With rev-vdW-DF2, we obtain for CaCuGe3Pd2Sr (P1) (remark: doubtful: it includes the strain energy of another functional's geometry) a ΔE_mix vs. Amm2 Ca2Pd2CuGe3 and Amm2 Sr2Pd2CuGe3 of 5.684 meV atom⁻¹.